Relaxed structures from a DFT study of the reaction SiH3N(CH3)2* → SiH2N(CH3)2* + H* on Ru/Si-terminated CsCl-type RuSi(110) precovered with 6.2 CO per nm²

They can include metastable forms and reference structures, such as a clean host or a free molecule. Learned potentials proposed many of the starting structures, and made any amorphous part.

A slab (C6O6Ru32Si32), relaxed in rev-vdW-DF2 with the first 32 atoms held:
76
Lattice="10.1525 0 0 -3.3842 9.5719 0 0 0 25" pbc="T T F"
Ru 0.846 1.196 6
Si 3.384 1.196 6
Ru 5.922 1.196 6
Si 8.46 1.196 6
Si 0 3.59 6
Ru 2.538 3.59 6
Si 5.076 3.59 6
Ru 7.614 3.59 6
Ru -0.846 5.982 6
Si 1.692 5.982 6
Ru 4.23 5.982 6
Si 6.768 5.982 6
Si -1.692 8.375 6
Ru 0.846 8.375 6
Si 3.384 8.375 6
Ru 5.922 8.375 6
Si 0 0 8.072
Ru 2.538 0 8.072
Si 5.076 0 8.072
Ru 7.614 0 8.072
Ru -0.846 2.393 8.072
Si 1.692 2.393 8.072
Ru 4.23 2.393 8.072
Si 6.768 2.393 8.072
Si -1.692 4.786 8.072
Ru 0.846 4.786 8.072
Si 3.384 4.786 8.072
Ru 5.922 4.786 8.072
Ru -2.538 7.179 8.072
Si 0 7.179 8.072
Ru 2.538 7.179 8.072
Si 5.076 7.179 8.072
Ru 0.893 1.163 10.117
Ru 2.613 3.538 10.135
Si 0 3.589 10.133
Ru 7.539 3.64 10.135
Ru -0.894 6.015 10.117
Si 3.39 1.19 10.167
Ru 5.952 1.178 10.166
Si 8.486 1.226 10.159
Si 5.076 3.589 10.158
Si 1.667 5.952 10.159
Ru 4.2 6 10.166
Si 6.762 5.988 10.167
Si -1.692 8.375 10.159
Ru 0.85 8.373 10.175
Si 3.384 8.375 10.163
Ru 5.918 8.377 10.175
Ru -0.857 2.449 12.074
Ru 0.857 4.729 12.074
Si 5.114 0.002 12.2
Si 0.014 0.084 12.198
Si 6.81 2.4 12.199
Si 3.342 4.777 12.199
Si -0.015 7.093 12.198
Si 5.037 7.175 12.2
Ru 2.496 0.026 12.304
Ru 4.296 2.343 12.315
Si 1.638 2.392 12.311
Si -1.638 4.786 12.311
Ru 5.854 4.833 12.315
Ru -2.498 7.15 12.303
Ru 2.472 7.196 12.347
Ru 4.296 9.553 12.347
C 7.668 0.149 14.236
C 4.107 2.459 14.207
C 6.044 4.709 14.207
C 2.487 7.025 14.235
C 7.371 7.365 14.178
C -0.61 9.377 14.178
O 6.179 4.624 15.349
O 7.179 7.511 15.306
O -0.423 9.225 15.307
O 7.668 0.255 15.385
O 3.972 2.536 15.35
O 2.489 6.916 15.384
